Simulation summary

Q: What does PET-OMat-S (machine-learned potential) give for AlWN2 [No. 25] (remark: without LO-TO splitting)?
A: The highest Γ-point phonon frequency is 608 1/cm.

Q: What does r²SCAN give for indium arsenide (InAs) [No. 71]?
A: The Debye temperature from elastic constants is 254.6 K.
Experimentally, InAs (sphalerite, F-43m) has a Debye temperature of 262 K (0 K).

Task: estimate the PBEsol result for lanthanum yttrium oxide (LaYO3) [No. 156].
Answer: lowest zone-centre optic mode frequency (negative when imaginary) 119.6 1/cm

Task: estimate the PBEsol result for an isolated sheet of Ge2PBr (+2.4% biaxial strain in its plane).
Answer: ionization potential 5.5 eV